Computed values

* ordered WS1.5Se0.5 in P-6m2, P-6m2 atomic arrangement with 15% mixed pairs: r²SCAN (remark: doubtful: it includes the strain energy of another functional's geometry) energy relative to the P-3m1 order with 20% unlike pairs 1.121 meV/atom